| Crystal | Symmetry | Functional | Mean distance from the Cu site to its 10 nearest neighbours [Å] |
|---|---|---|---|
| BiCuMg | C2/m, no. 12 | DFT-PBEsol | 2.924 |